| Crystal | Space group | Case | Functional | Mean binding energy E_b of the Li atoms [eV] | Average voltage for complete lithium deintercalation [V] | Volume change upon lithium uptake relative to the lithium-free structure [%] | Energy above competing phases after complete Li removal [meV/atom] |
|---|---|---|---|---|---|---|---|
| orthorhombic LiVH2P2O8 | P2_12_12 | element: Li | r²SCAN+U+rVV10 | 4.05 | 4.05 | 1.2 | 21 |
| triclinic V3LiO6 | P1 | element: Li | r²SCAN+U+rVV10 | 3.39 | 3.39 | 1.6 | 99 |